DFT results

MS0 gives tetragonal NbAl8 (I4/mmm, No. 139) a density of states within about 0.2 eV of the Fermi level of 0.553 states/eV per atom.
r2SCAN gives PdAuCu3In (P3m1) a density of states within about 0.2 eV of the Fermi level of 0.322 states/eV per atom.
HSE06 gives tetragonal Ca2TaCo4Si3 (P-4m2, No. 115) a density of states within about 0.2 eV of the Fermi level of 0.464 states/eV per atom.
LDA gives tetragonal MgIr2Ga2 (P4/mbm, No. 127) (under an applied pressure of 3 GPa) a density of states within about 0.2 eV of the Fermi level of 0.239 states/eV per atom.
r2SCAN gives rhombohedral BiVO3 (R3c, No. 161) a density of states within about 0.2 eV of the Fermi level of 0.589 states/eV per atom, a spin polarisation near the Fermi level of 100 % and a largest spin moment on one atom of 1.872 μB.
vdW-DF2 predicts that orthorhombic TaTiV5Pd (Immm, No. 71) has a density of states within about 0.2 eV of the Fermi level of 1.525 states/eV per atom.
vdW-DF3-opt2 gives tetragonal Au2CdZn (P4/mmm, No. 123) (P4/mmm starting geometry) a density of states within about 0.2 eV of the Fermi level of 0.238 states/eV per atom and a mean Fermi velocity of 12.93 10⁵ m/s.
rev-vdW-DF2 gives orthorhombic Co2Se (Cmcm, No. 63) (in the unit cell of Co2Te) a density of states within about 0.2 eV of the Fermi level of 0.842 states/eV per atom, a spin polarisation near the Fermi level of 23.89 %, a largest spin moment on one atom of 1.228 μB, a magnetocrystalline anisotropy (positive for an easy axis) of 0.194 meV/atom, a magnetocrystalline anisotropy per volume (positive for an easy axis) of 1.794 MJ/m³ and an orbital moment of the most magnetic element of 0.048 μB.
SCAN+rVV10 gives orthorhombic PtPdHgIn (Pmmm, No. 47) (under an applied pressure of 8 GPa) a density of states within about 0.2 eV of the Fermi level of 0.398 states/eV per atom and a mean Fermi velocity of 7.240 10⁵ m/s.
PBEsol gives tetragonal ScTiAg4 (P4/mmm, No. 123) (in the unit cell of ScTiCu4) a density of states within about 0.2 eV of the Fermi level of 0.383 states/eV per atom, a spin polarisation near the Fermi level of 14.72 % and a largest spin moment on one atom of 0.275 μB.
PBEsol predicts that Rh5Al3 (Cmmm) (-1% biaxial strain in the (010) plane) has a density of states within about 0.2 eV of the Fermi level of 0.608 states/eV per atom, an energy relative to the unstrained cell of 3.153 meV/atom and a mean in-plane stress, positive in tension of -3.916 GPa.
r²SCAN+SOC predicts that cubic Ti3GaC (Pm-3m, No. 221) (-1.5% biaxial strain parallel to (001)) has a density of states within about 0.2 eV of the Fermi level of 0.571 states/eV per atom, an energy relative to the unstrained cell of 8.126 meV/atom and a mean in-plane stress, positive in tension of -6.302 GPa.